Calculated properties

SG4 run on Co3SiGe3 (Cm) finished: density of states within about 0.4 eV of the Fermi level = 0.811 states/eV per atom
vdW-DF3-opt2 run on W (Pm-3n) finished: density of states within about 0.4 eV of the Fermi level = 0.449 states/eV per atom
AM05 run on L10 NbIr, Pd dopant on an Ir site, sublattice concentration 1/16 finished: density of states within about 0.4 eV of the Fermi level = 0.793 states/eV per atom
HSE06+D3(BJ) run on TaS2 (R-3m), In substituting for Ta, 14.3% In (remark: doubtful: the cells may differ in a second way, such as a distortion that only some of them made, so their differences needn't come from the stated change) finished: density of states within about 0.4 eV of the Fermi level = 0.239 states/eV per atom
PBEsol run on YNb2Al4 (I4/mmm), neutral Y antisite on the Al site, 28 atoms/cell (remark: doubtful: the average over energy may be far from the value at the Fermi level itself, and can even change the other way) finished: density of states within about 0.4 eV of the Fermi level = 0.594 states/eV per atom
r2SCAN run on MoAl12 (Im-3), Ti dopant on an Al site, with 8.33% titanium finished: density of states within about 0.4 eV of the Fermi level = 0.458 states/eV per atom
LDA run on α-Cu3V2O8, Cr dopant on a vanadium site, sublattice concentration 1/4 finished: density of states within about 0.4 eV of the Fermi level = 0.486 states/eV per atom, spin polarisation near the Fermi level = -2.66 %, net spin moment of the cell = 0.330 μB, largest spin moment on one atom = 0.087 μB
HSE06 run on Hf4PdGa (P4/mcc), In dopant on a Pd site, sublattice concentration 1/4 finished: density of states within about 0.4 eV of the Fermi level = 0.766 states/eV per atom
LDA run on Mn3Se4Te2 (P3m1) finished: density of states within about 0.4 eV of the Fermi level = 0.739 states/eV per atom, spin polarisation near the Fermi level = -20.74 %, largest spin moment on one atom = 3.002 μB
PBEsol run on Pt4Au5 (I4/mmm), neutral Au vacancy (next to 6 Au and 6 Pt), 27-atom cell finished: density of states within about 0.4 eV of the Fermi level = 0.878 states/eV per atom
r²SCAN+D3(BJ)-ATM run on Mg4Zn3 (P6/mmm), In dopant on a Mg site (14-fold site), sublattice concentration 1/24 finished: density of states within about 0.4 eV of the Fermi level = 0.289 states/eV per atom
HSE12s run on Cu2Al3 (P-3m1), Ir dopant on a Cu site, sublattice concentration 1/12 finished: density of states within about 0.4 eV of the Fermi level = 0.226 states/eV per atom
PBEsol run on Y9Al3N2 (P-3m1), neutral Al-site vacancy (site 2 of 2), 28 atoms/cell finished: density of states within about 0.4 eV of the Fermi level = 0.804 states/eV per atom
r²SCAN-L run on Zr3FeAl3Si2 (P-62m) finished: density of states within about 0.4 eV of the Fermi level = 0.638 states/eV per atom
AM05 run on AgAl (Fd-3m), In dopant on an Al site, sublattice concentration 1/16 finished: density of states within about 0.4 eV of the Fermi level = 0.354 states/eV per atom
r²SCAN+SOC run on Y2Ir4NiGa3 (C222), Ge dopant on a Ga site (4-fold site), sublattice concentration 1/9 finished: density of states within about 0.4 eV of the Fermi level = 0.633 states/eV per atom